At the LDA level, CoAgAl2 in P4/mmm (remark: doubtful: it includes the strain energy of another functional's geometry) shows an enthalpy of formation of -0.38 eV per atom. According to MACE-MPA-0 (machine-learned potential), B4Ge in Cm has an enthalpy of formation of 0.20 eV per atom. At the PBE+D3 level, a nanosheet of BiSbTe3 in Cm (1 layer) shows a VBM depth below vacuum of 5.11 eV. According to PBEsol, Si4C3Sn in P3m1 has an average volume per atom of 13.8 Å³ per atom. According to HSE06@PBE, ordered MgS0.5Se0.5(11-20) surface in P3m1 (6.2 Å film) has a calculated E_g of 3.89 eV. According to r2SCAN+D3(BJ), a nanosheet of TaS2 in R-3m (2 layers) has a mean density of states in a window of roughly ±0.2 eV centred on E_F of 0.512 states/eV per atom. According to r2SCAN+D3(BJ)-ATM, a nitrogen-for-oxygen substitution (next to 4 Y) in LaYO3 in P-3m1 (1 in 18) has a net spin magnetisation per cell of 1 Bohr magnetons and a highest spin magnetic moment among all atomic sites of 0.611 Bohr magnetons. According to PBE, HfZrNi2Sn2 in R3m has a bulk elastic modulus of 124 GPa. According to r2SCAN, an indium-for-copper substitution in CuAl in P-6m2 (1 in 18) (remark: doubtful) has a substitution energy of 2.01 eV. At the PBEsol level, ordered Zn0.25Cd0.75Te in Pm-3m shows an average volume per atom of 25.8 Å³ per atom. According to PBEsol, C54-TiSi2(1 0 0) surface (3.6 Å film) has an average nearest-neighbour interatomic distance of 2.453 Å, a film thickness measured between the outermost atomic centers of 2.224 Å and a minimum nearest-neighbour distance of 2.440 Å. At the r2SCAN level, a neutral vacancy on the silicon sublattice in ordered PtGe0.5Si0.5 in Pmma (32-atom cell, from the pure elements) (remark: doubtful: it includes the strain energy of another functional's geometry) shows a ΔE_f of 0.73 eV. According to PBEsol, the (100) surface of orthorhombic Cu2GeSe3 in Imm2 (4.0 Å film) has a CBM depth below vacuum of 4.24 eV. At the PET-OMat-S (machine-learned potential) level, HfTa2NbC4(0 1 0) surface in C2/m (6.3 Å film) shows a surface energy per unit area of 3.03 J/m2. At the HSEsol level, TaVO5 in Pmn21 shows a calculated smallest direct gap of 3.323 eV. At the PBE level, an arsenic-for-selenium substitution (next to 3 Bi and 3 Sb) in a sheet of GeBiSbSe4 (1 in 16) (remark: doubtful) shows a work function Φ of 5.43 eV.